Relaxed structures from a DFT study of interstitial B at the 1/2⟨110⟩ edge dislocation in Ag (Fm-3m)

They can include metastable forms and reference structures, such as a clean host or a free molecule. Learned potentials proposed many of the starting structures, and made any amorphous part.

The defect in the dipole's cell (Ag744B), relaxed in PBEsol with the first 496 atoms held:
745
Lattice="44.7243 0 0 0.0742 28.0606 2.4825 0 0 9.93" pbc="T T T"
Ag 2.851 1.278 0.74
Ag 17.828 1.309 0.727
Ag 5.831 1.37 0.713
Ag 8.823 1.406 0.7
Ag 11.834 1.407 0.698
Ag 14.84 1.382 0.706
Ag 21.371 8.113 0.733
Ag 44.594 1.149 0.772
Ag 20.813 1.187 0.76
Ag 2.205 8.219 0.763
Ag 18.615 8.267 0.823
Ag 4.942 8.344 0.886
Ag 15.89 8.344 0.969
Ag 7.666 8.354 1.034
Ag 10.408 8.318 1.119
Ag 13.159 8.323 1.093
Ag 7.291 3.689 1.427
Ag 10.323 3.689 1.405
Ag 13.361 3.683 1.412
Ag 16.388 3.652 1.448
Ag 22.384 3.413 1.539
Ag 1.283 3.509 1.516
Ag 19.396 3.549 1.497
Ag 4.277 3.631 1.471
Ag 28.517 10.221 1.529
Ag 31.339 10.193 1.513
Ag 34.165 10.188 1.512
Ag 36.99 10.206 1.524
Ag 39.812 10.262 1.542
Ag 43.03 3.377 1.551
Ag 25.702 10.288 1.553
Ag 22.903 10.407 1.585
Ag 42.62 10.367 1.566
Ag 0.684 10.513 1.605
Ag 20.121 10.562 1.635
Ag 3.462 10.659 1.667
Ag 6.243 10.733 1.748
Ag 17.342 10.686 1.708
Ag 0.55 17.631 1.697
Ag 3.353 17.748 1.724
Ag 20.268 17.665 1.696
Ag 6.171 17.817 1.743
Ag 14.646 17.824 1.748
Ag 17.464 17.769 1.726
Ag 9.02 10.729 1.817
Ag 11.79 10.718 1.832
Ag 14.562 10.723 1.789
Ag 8.997 17.844 1.758
Ag 11.822 17.844 1.761
Ag 8.808 5.973 2.09
Ag 11.844 5.965 2.076
Ag 14.892 5.957 2.115
Ag 17.975 5.896 2.209
Ag 5.738 5.956 2.161
Ag 41.464 5.625 2.344
Ag 23.972 5.651 2.331
Ag 44.409 5.737 2.311
Ag 21.005 5.773 2.288
Ag 2.676 5.865 2.253
Ag 38.542 5.545 2.361
Ag 26.904 5.562 2.354
Ag 27.154 12.611 2.386
Ag 38.371 12.588 2.378
Ag 24.356 12.707 2.422
Ag 41.173 12.672 2.41
Ag 43.964 12.809 2.443
Ag 7.437 27.154 2.445
Ag 10.408 27.176 2.444
Ag 13.383 27.163 2.445
Ag 21.567 12.853 2.458
Ag 2.026 12.96 2.481
Ag 18.78 12.996 2.5
Ag 4.818 13.067 2.527
Ag 1.503 26.981 2.479
Ag 19.326 27.015 2.471
Ag 4.472 27.089 2.455
Ag 16.354 27.112 2.452
Ag 7.614 13.105 2.576
Ag 10.404 13.104 2.605
Ag 13.193 13.098 2.594
Ag 15.985 13.076 2.55
Ag 1.839 20.052 2.575
Ag 4.688 20.14 2.578
Ag 18.983 20.08 2.573
Ag 7.549 20.188 2.581
Ag 10.413 20.203 2.584
Ag 13.275 20.193 2.583
Ag 16.134 20.155 2.579
Ag 1.36 1.215 3.238
Ag 4.34 1.331 3.207
Ag 19.32 1.252 3.226
Ag 7.325 1.394 3.187
Ag 10.328 1.41 3.181
Ag 13.339 1.399 3.183
Ag 16.335 1.353 3.197
Ag 31.307 7.837 3.17
Ag 34.17 7.833 3.171
Ag 25.595 7.933 3.179
Ag 28.447 7.867 3.174
Ag 37.033 7.854 3.174
Ag 39.893 7.911 3.177
Ag 22.768 8.042 3.195
Ag 42.737 8.008 3.181
Ag 0.821 8.142 3.21
Ag 22.304 1.118 3.26
Ag 43.105 1.082 3.269
Ag 19.987 8.192 3.252
Ag 3.578 8.291 3.299
Ag 22.998 15.146 3.287
Ag 42.539 15.107 3.282
Ag 0.601 15.26 3.319
Ag 20.211 15.298 3.324
Ag 17.251 8.322 3.375
Ag 6.304 8.363 3.445
Ag 3.395 15.386 3.351
Ag 17.415 15.407 3.36
Ag 6.198 15.457 3.383
Ag 9.004 15.478 3.409
Ag 11.808 15.476 3.415
Ag 14.612 15.46 3.395
Ag 0.195 22.325 3.434
Ag 3.134 22.431 3.405
Ag 20.63 22.358 3.43
Ag 6.052 22.502 3.391
Ag 8.961 22.537 3.387
Ag 11.866 22.54 3.388
Ag 14.774 22.515 3.392
Ag 17.692 22.455 3.404
Ag 14.527 8.338 3.522
Ag 9.034 8.334 3.572
Ag 11.785 8.315 3.603
Ag 5.781 3.67 3.93
Ag 8.806 3.692 3.894
Ag 11.843 3.686 3.887
Ag 14.876 3.675 3.91
Ag 23.871 3.349 4.037
Ag 41.549 3.32 4.047
Ag 44.516 3.442 4.017
Ag 20.892 3.481 4.002
Ag 2.778 3.575 3.977
Ag 17.894 3.609 3.955
Ag 27.108 10.249 4.022
Ag 29.928 10.204 4.002
Ag 32.752 10.188 3.993
Ag 35.578 10.193 3.999
Ag 38.402 10.228 4.015
Ag 24.3 10.341 4.05
Ag 41.218 10.309 4.035
Ag 44.016 10.436 4.065
Ag 21.511 10.482 4.09
Ag 2.073 10.59 4.115
Ag 18.733 10.634 4.151
Ag 4.852 10.708 4.189
Ag 15.952 10.715 4.233
Ag 21.663 17.594 4.159
Ag 43.88 17.557 4.16
Ag 1.949 17.695 4.195
Ag 18.868 17.723 4.195
Ag 4.76 17.789 4.216
Ag 7.584 17.835 4.234
Ag 10.41 17.846 4.244
Ag 13.234 17.837 4.239
Ag 16.056 17.802 4.22
Ag 1.575 24.684 4.197
Ag 19.252 24.716 4.192
Ag 4.529 24.784 4.176
Ag 7.472 24.844 4.168
Ag 16.298 24.805 4.175
Ag 10.412 24.866 4.168
Ag 13.353 24.854 4.169
Ag 7.633 10.738 4.27
Ag 10.406 10.721 4.314
Ag 13.175 10.72 4.3
Ag 16.433 5.937 4.64
Ag 7.278 5.972 4.6
Ag 10.327 5.968 4.559
Ag 13.363 5.963 4.571
Ag 19.499 5.839 4.736
Ag 4.199 5.92 4.693
Ag 25.441 5.602 4.827
Ag 40.001 5.581 4.837
Ag 22.495 5.708 4.795
Ag 42.932 5.678 4.812
Ag 1.173 5.801 4.769
Ag 36.968 12.568 4.845
Ag 28.556 12.584 4.85
Ag 39.773 12.623 4.877
Ag 25.754 12.651 4.886
Ag 42.57 12.736 4.909
Ag 22.96 12.776 4.922
Ag 0.633 12.886 4.944
Ag 2.988 27.04 4.948
Ag 5.954 27.127 4.931
Ag 14.869 27.143 4.93
Ag 17.839 27.069 4.942
Ag 8.922 27.17 4.926
Ag 11.896 27.174 4.927
Ag 20.174 12.93 4.96
Ag 3.421 13.022 4.986
Ag 17.383 13.045 5.007
Ag 6.216 13.094 5.035
Ag 20.397 20.026 5.048
Ag 44.739 26.916 4.976
Ag 20.815 26.952 4.968
Ag 9.01 13.107 5.078
Ag 11.798 13.101 5.087
Ag 14.588 13.092 5.058
Ag 0.425 19.994 5.052
Ag 3.261 20.101 5.06
Ag 17.561 20.123 5.059
Ag 6.118 20.168 5.062
Ag 8.981 20.199 5.065
Ag 11.844 20.201 5.067
Ag 14.705 20.178 5.064
Ag 44.594 1.149 5.736
Ag 20.813 1.187 5.725
Ag 2.851 1.278 5.705
Ag 17.828 1.309 5.692
Ag 5.831 1.37 5.678
Ag 8.823 1.406 5.665
Ag 11.834 1.407 5.663
Ag 14.84 1.382 5.671
Ag 29.877 7.848 5.654
Ag 32.739 7.832 5.652
Ag 35.602 7.84 5.655
Ag 27.019 7.895 5.659
Ag 38.464 7.878 5.658
Ag 24.177 7.982 5.667
Ag 41.318 7.954 5.66
Ag 21.371 8.113 5.698
Ag 44.147 8.07 5.673
Ag 2.206 8.219 5.728
Ag 41.145 15.039 5.744
Ag 24.391 15.073 5.749
Ag 18.615 8.267 5.788
Ag 21.605 15.224 5.789
Ag 43.932 15.184 5.784
Ag 1.997 15.329 5.818
Ag 4.796 15.429 5.849
Ag 18.814 15.36 5.824
Ag 4.942 8.344 5.851
Ag 15.89 8.344 5.934
Ag 16.013 15.44 5.86
Ag 7.601 15.472 5.88
Ag 10.407 15.479 5.898
Ag 13.21 15.471 5.89
Ag 1.668 22.382 5.9
Ag 19.157 22.411 5.897
Ag 4.594 22.471 5.879
Ag 7.507 22.523 5.871
Ag 10.414 22.542 5.87
Ag 13.32 22.531 5.872
Ag 16.231 22.489 5.879
Ag 7.666 8.354 5.999
Ag 10.408 8.318 6.084
Ag 13.159 8.323 6.058
Ag 4.277 3.631 6.436
Ag 7.291 3.689 6.392
Ag 10.324 3.689 6.37
Ag 13.361 3.683 6.378
Ag 16.388 3.652 6.413
Ag 22.384 3.413 6.504
Ag 43.03 3.377 6.516
Ag 1.283 3.509 6.481
Ag 19.396 3.549 6.462
Ag 28.517 10.221 6.494
Ag 31.34 10.193 6.478
Ag 34.165 10.188 6.477
Ag 36.99 10.206 6.489
Ag 25.702 10.289 6.518
Ag 39.812 10.262 6.507
Ag 42.62 10.367 6.531
Ag 22.903 10.407 6.55
Ag 0.684 10.512 6.57
Ag 20.121 10.562 6.6
Ag 3.462 10.659 6.632
Ag 8.942 24.859 6.65
Ag 6.243 10.733 6.713
Ag 17.343 10.687 6.673
Ag 0.55 17.631 6.662
Ag 3.353 17.748 6.689
Ag 20.268 17.665 6.661
Ag 6.171 17.817 6.708
Ag 8.997 17.844 6.723
Ag 11.822 17.844 6.725
Ag 14.646 17.824 6.713
Ag 17.464 17.769 6.691
Ag 0.092 24.622 6.695
Ag 3.054 24.738 6.667
Ag 20.736 24.657 6.689
Ag 6.001 24.819 6.653
Ag 14.825 24.834 6.654
Ag 17.773 24.765 6.664
Ag 11.883 24.864 6.651
Ag 9.02 10.73 6.781
Ag 11.79 10.718 6.797
Ag 14.563 10.723 6.754
Ag 11.843 5.965 7.041
Ag 5.738 5.956 7.126
Ag 8.807 5.973 7.055
Ag 14.893 5.957 7.08
Ag 2.676 5.865 7.218
Ag 17.974 5.896 7.174
Ag 38.542 5.546 7.326
Ag 26.904 5.562 7.319
Ag 41.464 5.625 7.309
Ag 23.972 5.651 7.296
Ag 44.409 5.737 7.276
Ag 21.005 5.773 7.252
Ag 38.371 12.589 7.343
Ag 27.154 12.611 7.351
Ag 24.356 12.707 7.386
Ag 41.173 12.673 7.375
Ag 43.964 12.809 7.408
Ag 21.567 12.853 7.423
Ag 2.026 12.96 7.446
Ag 1.503 26.981 7.444
Ag 19.326 27.015 7.436
Ag 4.472 27.089 7.42
Ag 16.354 27.112 7.416
Ag 7.437 27.154 7.41
Ag 10.408 27.176 7.409
Ag 13.383 27.163 7.411
Ag 18.78 12.996 7.465
Ag 4.818 13.067 7.492
Ag 7.614 13.105 7.541
Ag 15.985 13.076 7.515
Ag 1.839 20.052 7.54
Ag 4.688 20.14 7.543
Ag 18.983 20.08 7.538
Ag 7.549 20.188 7.546
Ag 10.413 20.203 7.549
Ag 13.275 20.193 7.548
Ag 16.134 20.155 7.544
Ag 10.404 13.104 7.57
Ag 13.192 13.098 7.559
Ag 10.327 1.41 8.146
Ag 13.339 1.398 8.148
Ag 31.307 7.837 8.135
Ag 34.17 7.833 8.136
Ag 25.595 7.933 8.144
Ag 28.447 7.867 8.139
Ag 37.033 7.854 8.139
Ag 39.893 7.911 8.141
Ag 42.737 8.008 8.146
Ag 22.304 1.118 8.225
Ag 43.105 1.082 8.234
Ag 1.36 1.215 8.203
Ag 4.34 1.331 8.172
Ag 19.32 1.252 8.191
Ag 7.325 1.394 8.152
Ag 16.335 1.353 8.162
Ag 22.768 8.043 8.16
Ag 0.821 8.142 8.175
Ag 19.987 8.192 8.217
Ag 42.539 15.107 8.247
Ag 3.578 8.291 8.264
Ag 17.251 8.322 8.34
Ag 22.998 15.146 8.252
Ag 0.601 15.26 8.284
Ag 20.211 15.298 8.289
Ag 3.395 15.386 8.316
Ag 17.414 15.407 8.325
Ag 6.198 15.457 8.348
Ag 6.304 8.363 8.41
Ag 9.004 15.478 8.374
Ag 11.808 15.476 8.38
Ag 14.612 15.46 8.36
Ag 0.196 22.325 8.399
Ag 3.134 22.43 8.37
Ag 20.63 22.358 8.395
Ag 6.052 22.502 8.356
Ag 8.961 22.537 8.352
Ag 11.866 22.54 8.353
Ag 14.774 22.515 8.357
Ag 17.692 22.455 8.369
Ag 9.034 8.333 8.537
Ag 14.527 8.338 8.487
Ag 11.785 8.315 8.568
Ag 2.778 3.575 8.942
Ag 17.894 3.609 8.92
Ag 5.782 3.67 8.895
Ag 8.805 3.692 8.86
Ag 11.843 3.686 8.852
Ag 14.877 3.675 8.874
Ag 23.871 3.349 9.002
Ag 41.55 3.319 9.012
Ag 44.516 3.442 8.982
Ag 20.893 3.481 8.967
Ag 27.108 10.249 8.987
Ag 29.928 10.204 8.967
Ag 32.752 10.188 8.958
Ag 35.578 10.193 8.964
Ag 38.402 10.228 8.98
Ag 24.3 10.341 9.015
Ag 41.218 10.309 9
Ag 44.016 10.436 9.03
Ag 21.51 10.483 9.055
Ag 2.073 10.59 9.08
Ag 18.732 10.634 9.116
Ag 21.663 17.594 9.123
Ag 43.88 17.557 9.124
Ag 4.529 24.783 9.141
Ag 7.472 24.844 9.133
Ag 16.298 24.805 9.14
Ag 10.413 24.866 9.133
Ag 13.353 24.854 9.134
Ag 4.852 10.708 9.154
Ag 7.633 10.737 9.235
Ag 15.952 10.715 9.198
Ag 1.949 17.695 9.159
Ag 18.868 17.723 9.159
Ag 4.761 17.789 9.18
Ag 7.584 17.835 9.198
Ag 10.41 17.847 9.208
Ag 13.234 17.837 9.203
Ag 16.056 17.802 9.184
Ag 1.575 24.684 9.162
Ag 19.252 24.716 9.157
Ag 10.405 10.721 9.279
Ag 13.175 10.721 9.265
Ag 10.328 5.968 9.524
Ag 13.363 5.963 9.535
Ag 16.434 5.937 9.606
Ag 7.278 5.973 9.566
Ag 1.173 5.801 9.734
Ag 19.5 5.839 9.701
Ag 4.199 5.92 9.658
Ag 25.441 5.602 9.792
Ag 40.001 5.581 9.802
Ag 22.495 5.708 9.76
Ag 42.932 5.678 9.777
Ag 28.556 12.584 9.816
Ag 36.968 12.568 9.81
Ag 39.773 12.623 9.842
Ag 25.754 12.651 9.851
Ag 42.57 12.736 9.874
Ag 22.961 12.776 9.887
Ag 0.633 12.886 9.909
Ag 20.174 12.93 9.925
Ag 44.739 26.916 9.94
Ag 2.988 27.04 9.912
Ag 20.815 26.952 9.932
Ag 5.954 27.127 9.895
Ag 14.869 27.143 9.894
Ag 17.839 27.069 9.906
Ag 8.921 27.17 9.89
Ag 11.896 27.174 9.892
Ag 3.421 13.022 9.951
Ag 17.383 13.045 9.972
Ag 6.216 13.094 10
Ag 9.01 13.106 10.043
Ag 14.588 13.092 10.023
Ag 0.425 19.994 10.016
Ag 20.397 20.026 10.012
Ag 3.261 20.101 10.024
Ag 17.561 20.123 10.023
Ag 6.118 20.168 10.026
Ag 8.981 20.199 10.029
Ag 11.844 20.201 10.031
Ag 14.705 20.178 10.028
Ag 11.798 13.101 10.052
Ag 29.877 7.848 10.619
Ag 32.739 7.832 10.617
Ag 35.602 7.84 10.62
Ag 27.019 7.895 10.624
Ag 38.464 7.878 10.623
Ag 24.177 7.982 10.632
Ag 41.318 7.954 10.625
Ag 44.147 8.07 10.638
Ag 41.145 15.039 10.708
Ag 24.391 15.073 10.713
Ag 43.932 15.184 10.748
Ag 21.605 15.224 10.753
Ag 1.997 15.329 10.782
Ag 4.796 15.429 10.813
Ag 16.014 15.439 10.824
Ag 18.814 15.36 10.788
Ag 7.601 15.472 10.844
Ag 4.595 22.471 10.843
Ag 7.507 22.523 10.835
Ag 10.414 22.542 10.834
Ag 13.32 22.531 10.836
Ag 16.231 22.489 10.843
Ag 10.406 15.479 10.862
Ag 13.21 15.471 10.854
Ag 1.668 22.382 10.864
Ag 19.158 22.411 10.861
Ag 3.054 24.739 11.631
Ag 6.002 24.819 11.617
Ag 14.825 24.834 11.618
Ag 17.773 24.765 11.628
Ag 8.943 24.859 11.614
Ag 11.883 24.864 11.615
Ag 0.092 24.622 11.659
Ag 20.736 24.657 11.653
Ag 32.712 0.839 0.816
Ag 26.767 0.949 0.814
Ag 29.741 0.882 0.812
Ag 35.682 0.872 0.814
Ag 38.653 0.927 0.819
Ag 41.621 1.023 0.801
Ag 23.792 1.056 0.794
Ag 28.308 3.216 1.577
Ag 31.251 3.171 1.577
Ag 34.184 3.167 1.578
Ag 37.124 3.202 1.581
Ag 25.353 3.296 1.566
Ag 40.073 3.272 1.573
Ag 39.712 17.346 1.587
Ag 25.832 17.375 1.589
Ag 23.055 17.516 1.653
Ag 42.489 17.479 1.653
Ag 32.775 19.656 2.104
Ag 30.037 19.675 2.21
Ag 35.513 19.665 2.206
Ag 32.761 12.549 2.339
Ag 29.822 5.511 2.36
Ag 32.726 5.492 2.363
Ag 35.629 5.503 2.363
Ag 29.958 12.563 2.354
Ag 35.566 12.552 2.351
Ag 27.312 19.692 2.363
Ag 38.238 19.67 2.36
Ag 24.578 19.809 2.487
Ag 40.971 19.776 2.487
Ag 31.268 26.622 2.536
Ag 34.296 26.617 2.536
Ag 40.278 26.731 2.54
Ag 25.281 26.76 2.535
Ag 22.303 26.888 2.503
Ag 43.253 26.852 2.51
Ag 43.744 19.924 2.555
Ag 21.803 19.959 2.552
Ag 28.261 26.67 2.555
Ag 37.301 26.653 2.558
Ag 28.582 14.942 3.194
Ag 31.374 14.923 3.156
Ag 34.162 14.918 3.154
Ag 36.955 14.926 3.19
Ag 25.786 15.013 3.243
Ag 39.751 14.984 3.238
Ag 28.249 0.915 3.299
Ag 31.228 0.859 3.292
Ag 34.195 0.854 3.293
Ag 37.173 0.898 3.301
Ag 25.279 0.999 3.287
Ag 40.138 0.971 3.294
Ag 32.774 21.981 3.521
Ag 26.616 22.115 3.55
Ag 23.593 22.23 3.472
Ag 41.956 22.196 3.477
Ag 29.659 22.049 3.616
Ag 35.889 22.037 3.617
Ag 38.932 22.089 3.554
Ag 32.772 17.303 3.919
Ag 27.222 17.327 4.033
Ag 30.001 17.298 3.955
Ag 35.543 17.288 3.953
Ag 38.323 17.304 4.03
Ag 29.78 3.192 4.059
Ag 32.718 3.168 4.061
Ag 35.653 3.183 4.061
Ag 38.599 3.234 4.061
Ag 26.83 3.254 4.056
Ag 24.443 17.439 4.106
Ag 41.102 17.405 4.105
Ag 22.218 24.592 4.223
Ag 43.335 24.557 4.229
Ag 34.395 24.348 4.273
Ag 28.189 24.373 4.304
Ag 31.163 24.353 4.274
Ag 37.367 24.354 4.306
Ag 40.356 24.431 4.265
Ag 25.198 24.461 4.26
Ag 31.4 19.702 4.642
Ag 34.148 19.697 4.64
Ag 28.366 5.533 4.84
Ag 31.275 5.499 4.845
Ag 34.178 5.495 4.847
Ag 37.084 5.521 4.845
Ag 31.36 12.557 4.826
Ag 34.163 12.551 4.824
Ag 28.667 19.673 4.769
Ag 36.882 19.658 4.765
Ag 25.943 19.738 4.913
Ag 39.606 19.709 4.911
Ag 23.195 19.885 5.009
Ag 42.353 19.85 5.011
Ag 32.782 26.589 5.048
Ag 35.81 26.643 5.035
Ag 26.766 26.711 5.029
Ag 29.753 26.654 5.033
Ag 38.795 26.687 5.033
Ag 23.791 26.821 5.001
Ag 41.766 26.788 5.008
B 32.779 23.245 5.243
Ag 32.768 14.926 5.633
Ag 29.98 14.932 5.655
Ag 35.556 14.922 5.652
Ag 38.354 14.947 5.696
Ag 27.183 14.969 5.701
Ag 29.724 0.898 5.784
Ag 32.712 0.862 5.777
Ag 35.699 0.888 5.786
Ag 38.66 0.931 5.785
Ag 26.76 0.952 5.78
Ag 41.623 1.023 5.765
Ag 23.791 1.056 5.758
Ag 22.103 22.296 5.929
Ag 43.447 22.26 5.934
Ag 40.453 22.136 5.993
Ag 25.097 22.167 5.988
Ag 28.154 22.081 6.081
Ag 37.396 22.061 6.084
Ag 31.184 22.047 6.178
Ag 34.367 22.041 6.177
Ag 31.389 17.311 6.413
Ag 34.156 17.306 6.411
Ag 28.302 3.222 6.544
Ag 31.249 3.177 6.544
Ag 34.186 3.172 6.546
Ag 37.13 3.208 6.548
Ag 25.35 3.298 6.531
Ag 40.075 3.273 6.539
Ag 28.611 17.301 6.475
Ag 36.933 17.285 6.472
Ag 39.714 17.344 6.551
Ag 25.83 17.373 6.553
Ag 23.055 17.516 6.618
Ag 42.49 17.479 6.618
Ag 23.709 24.525 6.722
Ag 41.845 24.491 6.728
Ag 26.697 24.408 6.763
Ag 29.704 24.367 6.815
Ag 35.856 24.355 6.816
Ag 38.859 24.382 6.767
Ag 32.78 24.424 7.009
Ag 32.774 19.724 7.107
Ag 30.022 19.683 7.18
Ag 35.527 19.674 7.176
Ag 29.821 5.511 7.326
Ag 32.726 5.491 7.33
Ag 35.63 5.503 7.329
Ag 29.958 12.566 7.318
Ag 32.761 12.554 7.304
Ag 35.565 12.555 7.315
Ag 27.301 19.691 7.326
Ag 38.248 19.668 7.323
Ag 24.573 19.809 7.453
Ag 40.976 19.776 7.454
Ag 43.746 19.924 7.52
Ag 21.802 19.959 7.516
Ag 28.254 26.677 7.517
Ag 31.235 26.663 7.539
Ag 34.331 26.658 7.539
Ag 37.309 26.66 7.519
Ag 40.28 26.732 7.504
Ag 25.28 26.761 7.499
Ag 22.301 26.887 7.467
Ag 43.254 26.851 7.474
Ag 31.374 14.929 8.12
Ag 34.162 14.924 8.118
Ag 28.581 14.942 8.159
Ag 36.955 14.926 8.154
Ag 25.786 15.013 8.208
Ag 39.751 14.985 8.203
Ag 28.247 0.914 8.267
Ag 31.229 0.856 8.256
Ag 34.196 0.851 8.256
Ag 37.175 0.898 8.27
Ag 25.277 0.999 8.254
Ag 40.139 0.972 8.26
Ag 23.589 22.231 8.436
Ag 41.96 22.197 8.441
Ag 26.609 22.116 8.511
Ag 38.938 22.09 8.515
Ag 29.674 22.062 8.606
Ag 35.876 22.05 8.608
Ag 32.776 22.069 8.673
Ag 29.999 17.296 8.919
Ag 32.772 17.307 8.886
Ag 35.545 17.286 8.916
Ag 29.781 3.188 9.025
Ag 32.718 3.161 9.029
Ag 35.653 3.179 9.027
Ag 38.6 3.233 9.027
Ag 26.83 3.253 9.022
Ag 27.22 17.326 8.996
Ag 38.324 17.304 8.993
Ag 24.443 17.44 9.072
Ag 41.102 17.406 9.071
Ag 40.358 24.431 9.23
Ag 25.197 24.462 9.226
Ag 22.219 24.593 9.187
Ag 43.334 24.557 9.193
Ag 31.198 24.346 9.339
Ag 34.36 24.34 9.34
Ag 28.189 24.371 9.263
Ag 37.368 24.353 9.266
Ag 31.397 19.702 9.595
Ag 34.152 19.698 9.592
Ag 28.666 19.669 9.734
Ag 36.884 19.654 9.73
Ag 28.366 5.532 9.806
Ag 31.275 5.497 9.81
Ag 34.177 5.493 9.811
Ag 37.084 5.52 9.811
Ag 34.164 12.549 9.787
Ag 31.359 12.554 9.789
Ag 25.945 19.741 9.88
Ag 39.605 19.712 9.878
Ag 23.195 19.886 9.975
Ag 42.354 19.851 9.977
Ag 32.783 26.602 9.981
Ag 35.821 26.642 10.005
Ag 26.767 26.71 9.995
Ag 29.743 26.653 10.004
Ag 38.794 26.687 9.998
Ag 23.791 26.821 9.966
Ag 41.766 26.788 9.972
Ag 29.976 14.923 10.618
Ag 32.768 14.913 10.594
Ag 35.56 14.913 10.615
Ag 38.354 14.947 10.661
Ag 27.182 14.969 10.665
Ag 22.103 22.295 10.895
Ag 43.447 22.261 10.899
Ag 28.136 22.077 11.036
Ag 37.412 22.058 11.04
Ag 40.457 22.137 10.956
Ag 25.091 22.168 10.952
Ag 34.352 22.047 11.084
Ag 31.198 22.053 11.082
Ag 28.611 17.299 11.439
Ag 31.383 17.282 11.371
Ag 34.161 17.277 11.369
Ag 36.933 17.283 11.436
Ag 26.689 24.407 11.728
Ag 38.866 24.382 11.732
Ag 23.705 24.526 11.689
Ag 41.849 24.492 11.694
Ag 29.682 24.349 11.757
Ag 32.779 24.328 11.754
Ag 35.876 24.337 11.758
